Task: estimate the r2SCAN+rVV10 result for As2Cd2Sr [Pnma, no. 62].
Answer: bulk elastic modulus 51 GPa

Q: What does r2SCAN meta-GGA give for hafnium titanate [P2/c, no. 13]?
A: The V/N is 10.5 Å3/atom.

Task: estimate the r2SCAN+rVV10 result for AgAlMgTe4Zn [I-4, no. 82].
Answer: V/N 30.5 Å3/atom

Q: What does r2SCAN meta-GGA give for Sr2Ni2GeP [Aem2]?
A: The bulk elastic modulus is 72 GPa.

Q: What does HSE06 hybrid DFT give for AgAuSc2O4 [P2/m]?
A: The calculated smallest direct gap is 3.30 eV and the calculated fundamental gap including spin–orbit effects is 3.00 eV.

Task: estimate the r2SCAN+U+rVV10 result for CuH4MgO4 [P21/c, no. 14].
Answer: largest site-resolved magnetic moment 0.71 Bohr magnetons, magnetization 0.00 T and min(E_non-FM) − E_FM -17 meV per magnetic atom

Task: estimate the r2SCAN meta-GGA result for Au7LaZn5 [Imm2, no. 44].
Answer: calculated density 13.48 g/cm3, energy relative to competing phases 20 meV per atom, cohesive energy (E_coh) 3.11 eV/atom and D(E_F) 0.34 per eV per atom

Q: What does r2SCAN+U+rVV10 give for copper metasilicate [P2/m, no. 10]?
A: The calculated density is 3.90 g/cm3 and the energy relative to competing phases is 54 meV per atom.